Q: What does r2SCAN+rVV10 give for intermetallic Y3Ru2Al9 (Immm)?
A: The density of states within about 0.4 eV of the Fermi level is 0.381 states/eV per atom.

Q: What does PBEsol give for magnesium cobalt copper oxide (MgCoCuO3) (Pmn21)?
A: The density of states within about 0.4 eV of the Fermi level is 0.737 states/eV per atom and the largest spin moment on one atom is 1.675 μB.

Task: estimate the MVS result for tungsten substituting for zirconium in zirconium silver selenide (Zr2AgSe4) (I41/amd) (on 1 of 8 sublattice sites) (remark: doubtful: the average over energy may be far from the value at the Fermi level itself, and can even change the other way).
Answer: density of states within about 0.4 eV of the Fermi level 0.211 states/eV per atom

Q: What does MS-PBEl give for LuNiPb (P-62m)?
A: The density of states within about 0.4 eV of the Fermi level is 0.414 states/eV per atom.

Q: What does TM give for silicon substituting for indium (site 2 of 4) in indium gallium aluminum antimonide (In4GaAlSb6) (C2) (on 1 of 12 sublattice sites)?
A: The density of states within about 0.4 eV of the Fermi level is 0.416 states/eV per atom.

Task: estimate the HSE06 result for Ta4ScV7 (P2/m) (far pair) (remark: doubtful: the average over energy may be far from the value at the Fermi level itself, and can even change the other way).
Answer: density of states within about 0.4 eV of the Fermi level 1.036 states/eV per atom

Q: What does PBEsol give for intermetallic Mo6IrPt (Pm-3)?
A: The density of states within about 0.4 eV of the Fermi level is 1.064 states/eV per atom.

Task: estimate the LDA result for Zr3Se2Te4 (P-3m1).
Answer: density of states within about 0.4 eV of the Fermi level 0.328 states/eV per atom

Task: estimate the HSE06 result for Ti5Nb3C2N6 (Pm).
Answer: density of states within about 0.4 eV of the Fermi level 0.306 states/eV per atom

Task: estimate the r2SCAN+SOC result for intermetallic Ca2Mg3Y (P4/mmm).
Answer: density of states within about 0.4 eV of the Fermi level 0.864 states/eV per atom

Q: What does PBEsol give for a neutral calcium-on-lanthanum antisite in calcium lanthanum aluminum nitride (Ca2LaAlN) (P4/mmm) (30-atom host supercell)?
A: The density of states within about 0.4 eV of the Fermi level is 0.758 states/eV per atom.

Task: estimate the r2SCAN+SOC result for iridium substituting for platinum (6-fold site) in intermetallic Y6Pt13Ga4 (Im-3m) (on 1 of 26 sublattice sites).
Answer: density of states within about 0.4 eV of the Fermi level 0.301 states/eV per atom